Task: estimate the LDA result for the (11-20) UHg2 surface (space group P6/mmm, no. 191) (10.1 Å thick) (remark: doubtful: it includes the strain energy of another functional's geometry).
Answer: surface energy γ 1.22 J m⁻²

Task: estimate the r2SCAN+rVV10 result for the (10-11) MgNi6Ge6 surface (space group P6/mmm, no. 191) (3.8 Å thick).
Answer: surface energy γ 1.39 J m⁻²

Task: estimate the r2SCAN result for the (0001) SrCa8Pd6 surface (space group R-3, no. 148) (12.0 Å thick).
Answer: surface energy γ 0.53 J m⁻²

Q: What does PET-OMat-S (machine-learned potential) give for the (101) TiHg surface (space group P4/mmm, no. 123) (14.4 Å thick)?
A: The surface energy γ is 1.08 J m⁻².

Q: What does r2SCAN+rVV10 give for the (11-20) Li4SrBi2 surface (space group R-3m, no. 166) (4.8 Å thick)?
A: The surface energy γ is 0.63 J m⁻².

Q: What does SevenNet-0 (machine-learned potential) give for the (11-20) Li2NbVSe4 surface (space group P-6m2, no. 187) (6.8 Å thick)?
A: The surface energy γ is 0.61 J m⁻².

Task: estimate the PBEsol result for the (100) ordered Ga0.2Al0.8As0.6Sb0.4 surface (space group I-4m2, no. 119) (8.3 Å thick).
Answer: surface energy γ 0.67 J m⁻²

Task: estimate the MACE-MPA-0 (machine-learned potential) result for the (010) LaSc2Ga4 surface (space group Immm, no. 71) (8.3 Å thick).
Answer: surface energy γ 1.20 J m⁻²

Q: What does r2SCAN give for the (110) MnP-type WP surface (8.4 Å thick)?
A: The surface energy γ is 2.37 J m⁻².

Q: What does HISS give for the (11-20) surface of ScAuIn (space group P-6m2) (11.6 Å film) (remark: doubtful: it includes the strain energy of another functional's geometry)?
A: The surface energy γ is 1.30 J m⁻².

Q: What does r2SCAN give for the (001) surface of FeCo2 (space group C2/m) (15.8 Å film) (remark: doubtful: it includes the strain energy of another functional's geometry)?
A: The surface energy γ is 2.90 J m⁻².

Task: estimate the PBEsol result for the (0001) PuCl3 surface (space group P63/m, no. 176) (6.2 Å thick).
Answer: surface energy γ 0.44 J m⁻²

Q: What does r2SCAN give for the (100) Zn2Sn2GeO8 surface (space group C2/m, no. 12) (5.2 Å thick) (remark: doubtful: it includes the strain energy of another functional's geometry)?
A: The surface energy γ is 0.35 J m⁻².

Q: What does r2SCAN give for the (100) UPb2 surface (space group Cmmm, no. 65) (4.5 Å thick) (remark: doubtful: it includes the strain energy of another functional's geometry)?
A: The surface energy γ is 0.79 J m⁻².

Q: What does r2SCAN give for the (001) ullmannite-type IrSbSe surface (space group P213, no. 198) (9.3 Å thick)?
A: The surface energy γ is 1.18 J m⁻².

Q: What does PBEsol give for the (001) PtPS surface (space group P213, no. 198) (11.6 Å thick)?
A: The surface energy γ is 0.40 J m⁻².

Task: estimate the HSE06 result for the (11-20) surface of CuIrS2 (space group R-3m) (14.3 Å film) (remark: doubtful: it includes the strain energy of another functional's geometry).
Answer: surface energy γ 1.09 J m⁻²

Task: estimate the PBEsol result for the (110) surface of ThSe (space group Pm-3m) (10.2 Å film).
Answer: surface energy γ 1.17 J m⁻²

Q: What does PET-OMat-S (machine-learned potential) give for the (10-10) MnAl5 surface (space group P6322, no. 182) (8.2 Å thick)?
A: The surface energy γ is 1.40 J m⁻².

Task: estimate the PBEsol result for the (101) ordered CoGa0.2Al0.8 surface (space group P4/mmm, no. 123) (11.1 Å thick).
Answer: surface energy γ 2.93 J m⁻²

Task: estimate the LDA result for the (100) PtAu3 surface (space group I4/mmm, no. 139) (6.2 Å thick) (remark: doubtful: it includes the strain energy of another functional's geometry).
Answer: surface energy γ 1.92 J m⁻²

Task: estimate the HSEsol result for the (010) La3Rh2In3 surface (space group C2/m, no. 12) (4.8 Å thick) (remark: doubtful: it includes the strain energy of another functional's geometry).
Answer: surface energy γ 1.17 J m⁻²

Task: estimate the HSE06 result for the (10-10) surface of ZrPtSi (space group P63mc) (10.9 Å film) (remark: doubtful: it includes the strain energy of another functional's geometry).
Answer: surface energy γ 2.11 J m⁻²

Q: What does PET-OMat-S (machine-learned potential) give for the (10-11) Li3In2 surface (space group R-3m, no. 166) (11.7 Å thick)?
A: The surface energy γ is 0.65 J m⁻².